DFT results

According to HSE06, the Sc_Ga–Ca_Ga center in wurtzite gallium nitride (P6_3mc, no. 186) (charge 0, spin 1/2, about C1 symmetry, nucleus: Ca with 4 N at 2.19 to 2.25 Å, part of the defect, 2.25 Å from the atom with the most spin) (remark: the isotropic part lacks core polarization) has an isotropic ⁴³Ca hyperfine coupling a of -13.5 MHz and an axial ⁴³Ca hyperfine coupling b (A∥ = a + 2b) of -7.17 MHz.
At the HSE06 level, the La_Al–Ca_Al center in α-alumina (R-3c, no. 167) (charge 0, spin 1/2, about C1 symmetry, nucleus: Ca with 6 O at 2.03 to 2.47 Å, part of the defect, 2.47 Å from the atom with the most spin) (remark: the isotropic part lacks core polarization) shows an isotropic ⁴³Ca hyperfine coupling a of 4.12 MHz and an axial ⁴³Ca hyperfine coupling b (A∥ = a + 2b) of -0.22 MHz.
According to r2SCAN on HSE06 geometries, B on Al's site next to Ca on Al's site in wurtzite AlN (P63mc) (charge +1, spin 1, about C1 symmetry, nucleus: Ca with 5 N at 2.18 to 2.92 Å, part of the defect, 2.92 Å from the atom with the most spin) (remark: the isotropic part lacks core polarization) has an isotropic ⁴³Ca hyperfine coupling a of -5.38 MHz and an axial ⁴³Ca hyperfine coupling b (A∥ = a + 2b) of -3.31 MHz.